First-principles data

An O atom (bonded to 2 In, 1 Ga and 1 Zn; 3.32 Å from the defect) at interstitial H (charge -1; as a hydroxyl; nearest metals Zn at 2.6 Å, Zn at 2.7 Å, In at 2.7 Å, In at 2.9 Å and Zn at 3.4 Å) in InGaZnO4 (amorphous) was studied in r²SCAN (remark: such values missed their lab check; a learned potential made the glass; it may ionize in a larger cell; metals trap two of the electrons, and in HSE06 such forms are almost never as stable as charge +1), where its nuclear quadrupole coupling constant C_Q of ¹⁷O equals 1.44 MHz and its electric field gradient asymmetry parameter equals 0.78.
The point defect As(Al) in α-Al2O3 (charge -1, spin 1/2, about C3 symmetry, nucleus: Al with 6 O at 1.89 to 1.95 Å, 3.11 Å from the atom with the most spin) was studied in HSE (remark: the isotropic part lacks core polarization), where its principal ²⁷Al hyperfine coupling of smallest magnitude equals -0.86 MHz, its aluminum-27 A-tensor principal value ranked second by magnitude equals -2.58 MHz and its largest-magnitude principal component of A(²⁷Al) equals -2.58 MHz.
Within a mean-field microkinetic model on optB88-vdW//rev-vdW-DF2 (worse than guessing on published processes), thermal ALD of Ir on Ir(111) from IrCl3, then (CH3)3CNH2 (doses: 10 Pa for 2 s then 100 Pa for 10 s, with 5 s purges) (remark: this model missed its lab check; unlimited, CVD-like growth from an endless supply of gas, with solid C favoured) is found to have a net Ir loading per cycle at T = 300 °C of 5.7 atoms/nm² and a net Ir loading per cycle at T = 400 °C of 960 atoms/nm².
CH3C(O)CHCHCHCHCH adsorbed on Mo(110) was studied in r2SCAN+rVV10//rev-vdW-DF2 (remark: the same calculation in rev-vdW-DF2 missed its lab check), where its formation energy referenced to gas-phase CH4, H2O and H2 equals 4.38 eV.
Within HSE06 on r2SCAN geometries, an O atom (neighbours Ga at 1.86 Å (which has 3 O), Ga at 1.88 Å (4 O), In at 2.23 Å (5 O); 3.09 Å from the defect) at an O vacancy (charge +1; the missing O was bonded to 1 In, 1 Ga and 1 Zn; nearest metals Ga at 1.7 Å, Zn at 2.0 Å, In at 2.5 Å, Ga at 3.1 Å and In at 3.4 Å) in a-InGaZnO (In:Ga:Zn = 1:3:2) (remark: a learned potential made the glass; this form is never the stable one in HSE06) is found to have an integrated s spin density within the atom's PAW sphere of 0.006 electrons and a p contribution to the atom's net spin in its projector augmented-wave (PAW) sphere of 0.071 electrons.
Within HSE06 on r2SCAN geometries, a Ga atom (bonded to 4 O; 3.72 Å from the defect) at an O vacancy holding one H (charge -1; as H on metal; the missing O was bonded to 2 In, 1 Ga and 1 Zn; nearest metals Ga at 2.0 Å, In at 2.2 Å, In at 2.2 Å, Zn at 2.3 Å and In at 3.4 Å) in amorphous In-Ga-Zn oxide (In:Ga:Zn = 5:1:3) (remark: such values missed their lab check; a learned potential made the glass; it may ionize in a larger cell; metals trap two of the electrons, and in HSE06 such forms are almost never as stable as charge +1) is found to have a ⁷¹Ga quadrupolar coupling constant C_Q of 13.5 MHz.
the polar Pca2₁ phase of HfO2 with 6.25 cat.% In and compensating vacancies on 1.56% of O sites (stress-free, one Hf30In2O63 SQS, monodomain, 1 = long axis, 3 = polarization direction with fluorite as the nonpolar reference) was studied in r²SCAN (remark: not checked against measurements), where its elastic stiffness constant C44 equals 90 GPa, its elastic stiffness constant C55 equals 84 GPa and its elastic stiffness constant C66 equals 121 GPa.
Within HSE, an N atom (bonded to 1 H at 1.01 Å and 3 Ga at 1.96 to 1.97 Å; bonded to the added H; 1.3 Å into the GaN from the interface at the N face (000-1) of GaN) at interstitial H (charge +1; 2.3 Å into the GaN from the interface at the N face (000-1) of GaN) in a stack of Al2O3 on GaN(0001) (remark: one small model of the interface; the glass has partly ordered) is found to have a ground-state IAO charge of N of -0.81 e.